Crystal & Space group & Case & Theory & Result \\
\hline
ZnGaPS & R3m & C on P's site & the study of a defect (r²SCAN, against HSE06's band edges) & defect's formation energy in mid-gap, under the growth that favours it 1.23 eV \\
tetragonal Ca2Ge7O16 & P-4b2 & interstitial strontium atom (Sr_i) & the study of a defect (r²SCAN, against HSE06's band edges, with one trapped carrier's self-interaction removed) & defect's formation energy in mid-gap, under the growth that favours it -1.01 eV; interstitial's formation energy in mid-gap, from its element -5.53 eV \\
HgZn3Se4 & Pmn21 & Ag on Hg's site & the study of a defect (r²SCAN+rVV10, against HSE06's band edges) & defect's formation energy in mid-gap, under the growth that favours it 0.24 eV; defect's formation energy in mid-gap on its cheapest site, under the growth that favours it 0.24 eV \\
monoclinic C6O2F4 & P21/c & gallium substituting for carbon (Ga_C) & the study of a defect (r²SCAN+rVV10, against HSE06's band edges) & defect's formation energy in mid-gap, under the growth that favours it 4.42 eV \\